Computed values

Rb2Ag2ZrSeS3 in P1 by r²SCAN+rVV10 -> field gradient Vzz (Zr) 1.18 ×10²¹ V/m², field gradient's asymmetry (Zr) 0.16, quadrupole coupling size (Zr) 5.02 MHz, highest NQR line (Zr) 1.50 MHz, field gradient Vzz (Se) 11.6 ×10²¹ V/m², field gradient's asymmetry (Se) 0.66
Y3Si2O6Cl5 in C2/m by r2SCAN -> field gradient Vzz (Si) 3.75 ×10²¹ V/m², field gradient's asymmetry (Si) 0.62
ordered YAlSn0.5Si0.5 in Amm2 by r2SCAN -> field gradient Vzz (Si) 2.17 ×10²¹ V/m², field gradient's asymmetry (Si) 0.41
Cs4AgAuP2 in C2/m by r²SCAN+rVV10 -> field gradient Vzz (P) -3.43 ×10²¹ V/m², field gradient's asymmetry (P) 0.35
Rb2EuCl4 in I4/mmm by r²SCAN+rVV10 -> field gradient Vzz (Rb) -2.74 ×10²¹ V/m², field gradient's asymmetry (Rb) 0.00, quadrupole coupling size (Rb) 8.85 MHz, highest NQR line (Rb) 4.42 MHz, field gradient Vzz (Eu) -2.68 ×10²¹ V/m², field gradient's asymmetry (Eu) 0.00
La2SnSe in I41/amd by r²SCAN+rVV10 -> field gradient Vzz (Se) -0.09 ×10²¹ V/m², field gradient's asymmetry (Se) 0.00
Rb4CaMn3F12 in Im-3m by r²SCAN+U -> field gradient Vzz (Rb) 1.47 ×10²¹ V/m², field gradient's asymmetry (Rb) 0.00, quadrupole coupling size (Rb) 4.75 MHz, highest NQR line (Rb) 2.38 MHz, field gradient Vzz (Ca) 0.00 ×10²¹ V/m², field gradient Vzz (Mn) -1.87 ×10²¹ V/m²
Y2ZrAl in Imm2 by r2SCAN -> field gradient Vzz (Zr) 8.64 ×10²¹ V/m², field gradient's asymmetry (Zr) 0.43, quadrupole coupling size (Zr) 36.8 MHz, highest NQR line (Zr) 10.7 MHz, field gradient Vzz (Al) -0.46 ×10²¹ V/m², field gradient's asymmetry (Al) 0.41